First-principles data

compound & space group & case & functional & remark & result & observed \\
\hline
SnTiO3 & P21/m & - & GGA-PBEsol & doubtful: two programs disagree under PBEsol & isotropic average of the lattice thermal conductivity tensor at 300 K 3.103 W/m-K; orientation-averaged phonon thermal conductivity at 300 K for isotopically pure material 3.119 W/m-K & - \\
chalcopyrite-type CuPN$_2$ & - & - & PET-OMat-S (machine-learned potential) & - & isotropic average of the lattice thermal conductivity tensor at 300 K 11.05 W/m-K; basal-plane (⊥ c) lattice thermal conductivity at T = 300 K 9.368 W/m-K; κ$_L$,c(300 K) 14.41 W/m-K; orientation-averaged phonon thermal conductivity at 300 K for isotopically pure material 11.09 W/m-K & - \\
LiNbO3-type magnesium titanium trioxide & R3c, no. 161 & - & PET-OMAD-S+D3(BJ) (machine-learned potential) & - & isotropic average of the lattice thermal conductivity tensor at 300 K 12.89 W/m-K; basal-plane (⊥ c) lattice thermal conductivity at T = 300 K 12.89 W/m-K; κ$_L$,c(300 K) 12.88 W/m-K; orientation-averaged phonon thermal conductivity at 300 K for isotopically pure material 13.03 W/m-K & MgTiO3 (R-3): thermal conductivity = 6.7 W/(m K) (ceramic, 298 K, 1.7% porosity) \\
rocksalt barium monotelluride & - & - & PET-MAD-S 1.6+D3(BJ) (machine-learned potential) & - & isotropic average of the lattice thermal conductivity tensor at 300 K 9.134 W/m-K; orientation-averaged phonon thermal conductivity at 300 K for isotopically pure material 9.403 W/m-K & - \\
ordered GaSb$_{0.375}$As$_{0.625}$ & I$\bar{4}$m2, no. 119 & - & GGA-PBEsol & - & isotropic average of the lattice thermal conductivity tensor at 300 K 18.78 W/m-K; basal-plane (⊥ c) lattice thermal conductivity at T = 300 K 18.62 W/m-K; κ$_L$,c(300 K) 19.10 W/m-K; orientation-averaged phonon thermal conductivity at 300 K for isotopically pure material 19.06 W/m-K & - \\
BaZnO2 & Cmcm & at 15 GPa & r²SCAN & - & isotropic average of the lattice thermal conductivity tensor at 300 K 9.717 W/m-K; orientation-averaged phonon thermal conductivity at 300 K for isotopically pure material 9.841 W/m-K & - \\
ordered Ga$_{0.75}$Al$_{0.25}$P & Pmm2, no. 25 & - & PET-MAD-S 1.6 (machine-learned potential) & - & isotropic average of the lattice thermal conductivity tensor at 300 K 44.53 W/m-K; orientation-averaged phonon thermal conductivity at 300 K for isotopically pure material 45.74 W/m-K & - \\
CaZn$_3$Se$_4$ & P$\bar{4}$3m, no. 215 & - & r²SCAN & - & isotropic average of the lattice thermal conductivity tensor at 300 K 3.854 W/m-K; orientation-averaged phonon thermal conductivity at 300 K for isotopically pure material 3.950 W/m-K & - \\